Task: estimate the r2SCAN result for Hg2Zn4S3Se3 (P3m1) (-2% uniaxial strain along [0001]) (remark: without LO-TO splitting).
Answer: ω_max(Γ) 338 cm⁻¹

Task: estimate the r2SCAN result for Ir3Au (Cmmm) (cell parameters taken from Pt3Au) (remark: doubtful).
Answer: average Fermi velocity 3.304 10⁵ m/s

Task: estimate the WC result for B20 RuGe (P213) (uniaxially strained by -3% along [001]).
Answer: lowest optical-branch frequency at the BZ center (negative for an imaginary mode) 109.7 cm⁻¹

Q: What does r2SCAN give for CrB-type ZrSi?
A: The E_form is -0.99 eV per atom.
As measured, ZrSi (orthorhombic) has a formation enthalpy of -35.4 kcal/mol, or -0.768 eV/atom.

Q: What does r2SCAN give for SrCu2 (P6/mmm)?
A: The lowest optical-branch frequency at the BZ center (negative for an imaginary mode) is 115.3 cm⁻¹.

Q: What does PET-MAD-S 1.6+D3(BJ) (machine-learned potential) give for Al3B2As5 (Imm2) ((100) biaxial strain, ε_∥ = +3%, ε_⊥ = 0)?
A: The energy relative to the unstrained structure is 22.90 meV per atom and the average in-plane normal stress (+ tensile, − compressive) is 6.097 GPa.

Task: estimate the PBEsol result for Mg2ScCu (F-43m).
Answer: B_0 62 GPa

Q: What does HSE12 give for Mo3N2 (R-3c)?
A: The volume is 11.0 Å³ per atom.

Task: estimate the r2SCAN result for Ca6AgAuIn4 (I4/mmm).
Answer: lowest optical-branch frequency at the BZ center (negative for an imaginary mode) 13.71 cm⁻¹

Task: estimate the PBEsol result for MoNi (Pmma) (cell parameters taken from MoIr).
Answer: calculated bandgap energy 0.00 eV

Q: What does DD-r2SCANH give for Ba3Sc4O9 (R-3)?
A: The calculated bandgap energy is 5.99 eV.

Task: estimate the PBEsol result for BeSnSb2 (I-42d).
Answer: B_0 52 GPa

Task: estimate the LDA result for ZrPd2Cd (Fm-3m).
Answer: E_form -0.63 eV per atom

Q: What does HSE06+D3(BJ) give for 3R-MoS2 (R3m) (at 4 GPa)?
A: The calculated lowest direct bandgap is 2.454 eV.

Q: What does PBEsol give for In2Ga2AlP5 (R3m)?
A: The E_form is -0.33 eV per atom.

Q: What does optB88-vdW give for Ga2Se2S (Cm) (remark: doubtful)?
A: The directionally averaged hole effective mass (harmonic mean) is 0.838 m₀.